Computed values

r2SCAN gives orthorhombic lanthanum titanium trioxide a shear modulus of 73 GPa and a Young's modulus of 191 GPa.
r2SCAN gives FeNb<sub>4</sub>S<sub>8</sub> in P6<sub>3</sub>/mmc, #194 a magnetic moment of 0.00 μB/atom.
r2SCAN predicts that Sr<sub>4</sub>Sn<sub>11</sub>MoO<sub>16</sub> in P1, #1 has a density of 5.72 g/cm³ and a cohesive energy of 4.68 eV/atom.
learned potential, on a structure that it relaxed and DFT didn't predicts that the NiAuIn<sub>4</sub>(101) surface in P4/mmm, #123 (slab: large) has an adsorption energy of H by a learned potential, on a structure that it relaxed and DFT didn't of -0.088 eV, an adsorption energy of CO by a learned potential, on a structure that it relaxed and DFT didn't of -0.96 eV and an adsorption energy of H less that of CO by a learned potential, on a structure that it relaxed and DFT didn't of 0.87 eV.